At the RPBE//rev-vdW-DF2 level, the reaction TaCl$_{5}$* → TaCl$_{4}$* + Cl* on Si-terminated TaSi$_{2}$(10$\bar{1}$2) precovered with 6.5 CH$_{3}$ per nm² (slab cell with a surface area of 1.53 nm²) (remark: the surface itself rearranges; the layer rearranges into a higher form than its reference, and a lower one may exist; getting through the layer probably has a higher barrier; no saddle, and the path may rise further; the reactant is unbound in this method, so this means little) shows an energy of the highest point on the proposed path relative to the adsorbed reactant of 2.74 eV.
According to RPBE//rev-vdW-DF2, the reaction CH3CH2CH2CH* → CH3CH2CH2C* + H* on Al/Ru-terminated RuAl(110) (remark: no saddle was found on the path) has an energy of the highest point on the proposed path relative to the adsorbed reactant of 0.29 eV.
At the r²SCAN+rVV10//rev-vdW-DF2 level, the reaction Sc(cyclo[CCHCHCHCH])(Cp)* → Sc(Cp)* + cyclo[CCHCHCHCH]* on Sc/Si-terminated ScSi(010) (axes c < a < b) (remark: the same calculation in rev-vdW-DF2 missed its lab check; a much lower path may exist; no saddle, and the path may rise further) shows an energy of the highest point on the proposed path relative to the adsorbed reactant of 2.47 eV.
At the RPBE//rev-vdW-DF2 level, the Si$_{3}$H$_{8}$* → SiH$_{3}$SiHSiH$_{3}$* + H* step on a NiSi(111) slab with Ni/Si termination and 0.6 iPr-dad per nm² already adsorbed (1.54 nm² cell, iPr-dad: 1,4-diisopropyl-1,4-diazabutadiene) (remark: an adsorbed state may be short-lived; getting through the layer probably has a higher barrier; no saddle, as the path falls straight to the products; the reactant is unbound in this method, so this means little) shows an energy of the highest point on the proposed path relative to the adsorbed reactant of 0.18 eV.
According to rev-vdW-DF2, the reaction Al(MeCp)(CH3)2* → Al(MeCp)(CH3)* + CH3* on Al-terminated D023-ZrAl3(110) (remark: this method missed its lab check; no saddle was found on the path) has an energy of the highest point on the proposed path relative to the adsorbed reactant of 0.00 eV and an energy of the highest point on the proposed path relative to the gas-phase reactant of -1.58 eV.
At the r²SCAN+rVV10//rev-vdW-DF2 level, the reaction Al(CH3CH(CH2)CH3)3Cl* → Al(CH3CH(CH2)CH3)3* + Cl* on Al-terminated Ni2Al3(10-11) (remark: the same calculation in rev-vdW-DF2 missed its lab check; no saddle was found on the path) shows an energy of the highest point on the proposed path relative to the adsorbed reactant of 0.50 eV.
At the rev-vdW-DF2 level, the reaction Si3H8* → SiH3SiH2* + SiH3* on Si-terminated NiSi2(111) precovered with 5.2 CH2CHCH2 per nm² (1.15 nm² cell) (remark: this method missed its lab check on clean surfaces' barriers; the surface itself rearranges; the layer has a lower arrangement that the search missed; the search may have missed a lower arrangement of the layer; no saddle, and the path may rise further) shows an energy of the highest point on the proposed path relative to the adsorbed reactant of 2.93 eV.
At the RPBE//rev-vdW-DF2 level, the reaction AlH(CH3)2Cl* → AlH(CH3)Cl* + CH3* on Al-terminated NiAl(100) (remark: a bond is so stretched that an adsorbate may be little more than its pieces; the path may not begin at the reactant's pose; no saddle, as the path falls straight to the products; the top lies below the separated reactants or products) shows an energy of the highest point on the proposed path relative to the adsorbed reactant of -0.04 eV.
According to r²SCAN+rVV10//rev-vdW-DF2, the reaction Ru(C6H6)(tmm)* → Ru(tmm)* + C6H6* on Ru(0001) precovered with 3.1 tmm per nm² (1.59 nm² cell, tmm: trimethylenemethane) (remark: the same calculation in rev-vdW-DF2 missed its lab check on clean surfaces' barriers; no saddle, and the path may rise further) has an energy of the highest point on the proposed path relative to the adsorbed reactant of 4.52 eV and an energy of the highest point on the proposed path relative to the gas-phase reactant of 3.88 eV.
According to rev-vdW-DF2, the elementary step Hf(NH$_{3}$)Cl$_{4}$* → HfCl$_{4}$* + NH$_{3}$* on HfN(100) with mixed Hf/N termination (remark: this method missed its lab check; no saddle was found on the path) has an energy of the highest point on the proposed path relative to the adsorbed reactant of 1.15 eV.
According to RPBE//rev-vdW-DF2, the surface reaction SiH$_{2}$_ads → SiH_ads + H_ads on single-crystal Ir(100) (remark: no saddle was found on the path) has an energy of the highest point on the proposed path relative to the adsorbed reactant of 0.00 eV.
At the rev-vdW-DF2 level, the reaction Al(hfac)(CH3)2* → Al(hfac)(CH3)* + CH3* on Al/Cu-terminated θ-CuAl2(101) (hfac: hexafluoroacetylacetonate) (remark: this method missed its lab check; the barrier may be far too high, as the top wasn't joined to the reactant; no saddle, as the path falls straight to the products) shows an energy of the highest point on the proposed path relative to the adsorbed reactant of 0.85 eV and an energy of the highest point on the proposed path relative to the gas-phase reactant of -0.91 eV.
According to RPBE//rev-vdW-DF2, Al(CH$_{3}$)ClI* dissociating to AlClI* + CH$_{3}$* on Al/Cu-terminated η2 CuAl(001) in the b < c < a axis convention (remark: no saddle was found on the path) has an energy of the highest point on the proposed path relative to the adsorbed reactant of 0.58 eV and an energy of the highest point on the proposed path relative to the gas-phase reactant of -0.69 eV.
According to rev-vdW-DF2, the elementary step Co(CO)$_{3}$(NO)* → Co(CO)$_{3}$* + NO* on the Al/Co termination of CoAl(110) in the presence of 17.6 preadsorbed Co atoms/nm² (slab cell with a surface area of 0.91 nm²) (remark: this method missed its lab check on clean surfaces' barriers; it may split as it lands; no saddle was found on the path) has an energy of the highest point on the proposed path relative to the adsorbed reactant of 0.69 eV.
According to optB88-vdW//rev-vdW-DF2, the HI* → H* + I* step on Si-terminated NbSi$_{2}$(10$\bar{1}$2) carrying a preadsorbed silicon density of 9.8 per nm² (slab cell with a surface area of 1.53 nm²) (remark: the same calculation in rev-vdW-DF2 missed its lab check on clean surfaces' barriers; an adsorbed state may be short-lived; no saddle, as the path falls straight to the products; the top lies below the separated reactants or products) has an energy of the highest point on the proposed path relative to the adsorbed reactant of -0.06 eV.
According to RPBE//rev-vdW-DF2, the reaction Ru(CO)2* → Ru(CO)* + CO* on Ru/Si-terminated CsCl-type RuSi(110) precovered with 8.2 SiCl per nm² (0.97 nm² cell) (remark: the surface itself rearranges; the layer rearranges into a higher form than its reference, and a lower one may exist; the layer has a lower arrangement that the search missed; the barrier may be too high, as the path starts above the reactants' lowest state; the search may have missed a lower arrangement of the layer; the layer is metastable; no saddle was found on the path) has an energy of the highest point on the proposed path relative to the adsorbed reactant of 0.69 eV.